Simulation summary

| formula | space group | case | functional | result |
|---|---|---|---|---|
| BN | F-43m, No. 216 | under +4.5% shear between [110] and [001] | PBEsol+D3 | strain energy E_s 17.30 meV atom⁻¹; σ_shear 20.91 GPa |
| Pb3Sn3S4Se2 | P3m1, No. 156 | +2% strain applied along the [0001] axis | LDA | strain energy E_s 1.519 meV atom⁻¹; applied uniaxial stress (σ > 0 for tension) 0.932 GPa |
| YAlO3 | Imma, No. 74 | -1% strain applied along the [100] axis | PBEsol | strain energy E_s 1.084 meV atom⁻¹; applied uniaxial stress (σ > 0 for tension) -3.468 GPa |
| alpha-NaFeO2-type SrHfN2 | R-3m, No. 166 | (0001)-plane biaxial strain: -2% | CHGNet 0.3.0 (machine-learned potential) | strain energy E_s 10.15 meV atom⁻¹; mean in-plane normal stress in the tension-positive convention -5.909 GPa |
| KAlSeTe | I2_12_12_1, No. 24 | +3.6% strain applied along the [010] axis | MACE-MPA-0 (machine-learned potential) | strain energy E_s 4.522 meV atom⁻¹; applied uniaxial stress (σ > 0 for tension) 1.224 GPa |
| Mg3Hf2TiIr3Al3 | Imm2, No. 44 | (001)-plane biaxial strain: -0.75% | MACE-MPA-0 (machine-learned potential) | strain energy E_s 0.554 meV atom⁻¹; mean in-plane normal stress in the tension-positive convention -0.740 GPa |
| wolframite-type GaTaO4 | - | under biaxial strain of +2.4% in the (001) plane, other dimensions fixed | r2SCAN | strain energy E_s 18.38 meV atom⁻¹; mean in-plane normal stress in the tension-positive convention 10.91 GPa |
| Al4PAsSb2 | R3m, No. 160 | under +3.6% shear between [1-100] and [11-20] | r2SCAN | strain energy E_s 4.277 meV atom⁻¹; σ_shear 1.497 GPa |